Crystal, Symmetry, Case, Theory, Remark, Result, experimental value
ZnTe (zinc telluride), #181, -1% biaxial strain in the (10-10) plane, r²SCANh, -, calculated smallest direct gap 1.423 eV, "unstrained ZnTe (cubic, F-43m): band gap 2.26 eV (300 K)"
Pt2FeCo, Imm2, -, DFT (LDA), -, orbital moment of the most magnetic element 0.040 μB, -
Cd2Cl2Te, #164, -, HSE06+D3(BJ), -, volume 25.4 Å³ per atom, -
SiSn, P63mc, -, hybrid DFT (HSE06), -, elastic constant C33 143.5 GPa; elastic constant C44 37.06 GPa; Poisson's ratio (Hill average) 0.225; Vickers hardness (empirical estimate) 6.646 GPa; longitudinal speed of sound in a polycrystal 5.244 km/s; transverse speed of sound in a polycrystal 3.123 km/s, -
C2H6Zn, P21/c, at 1 GPa, rVV10, doubtful, hole mass (harmonic mean over directions) 1.780 m_e, -
ordered HfSe0.5Te0.25S1.25, #8, -, r²SCAN+SOC, doubtful: it includes the strain energy of another functional's geometry, formation energy -1.64 eV per atom, -
ordered Ga0.625Al0.375Te0.125Se0.875, #156, -1.5% biaxial strain in the (0001) plane, rev-vdW-DF2, -, "hole mass (harmonic mean over directions) 0.261 m_e; energy relative to the unstrained cell 4.107 meV/atom; mean in-plane stress, positive in tension -1.669 GPa", -
NbSe4Te2V2, #156, -, HSE06+D3(BJ), doubtful: it includes the strain energy of another functional's geometry, formation energy -0.68 eV per atom, -